Simulation summary

At the PET-OMat-S (machine-learned potential) level, HfMoN2 (P-6m2) shows an elastic constant C44 of 117.9 GPa, a Poisson's ratio from the Hill-averaged bulk and shear moduli of 0.310, a vL (polycrystal) of 6.214 km/s, an isotropic aggregate VS of 3.260 km/s and an elastic-constant Debye temperature TD of 491.8 K. According to PET-OMAD-S (machine-learned potential), CsSr2AsI2 (P-6m2) has an elastic constant C44 of 15.45 GPa. At the DFT (LDA) level, Se (P3121) shows an elastic constant C44 of 54.14 GPa, a Poisson's ratio from the Hill-averaged bulk and shear moduli of 0.245, a vL (polycrystal) of 3.870 km/s, an isotropic aggregate VS of 2.249 km/s and an elastic-constant Debye temperature TD of 259.2 K. Experiment gives it a C44 of 14.9 GPa (hexagonal, single crystal, 300 K), a Poisson's ratio of 0.27, a longitudinal speed of sound of 3350 m/s (293 K) and a Debye temperature of 150 K (hexagonal, determined at low temperature). Experiment gives Se (amorphous) a transverse speed of sound of 0.96 km/s (290 K). According to MACE-MPA-0 (machine-learned potential), Na2NbBiO6 (R-3) has an elastic constant C44 of 34.12 GPa, a Poisson's ratio from the Hill-averaged bulk and shear moduli of 0.317, a vL (polycrystal) of 5.708 km/s, an isotropic aggregate VS of 2.957 km/s and an elastic-constant Debye temperature TD of 418.2 K.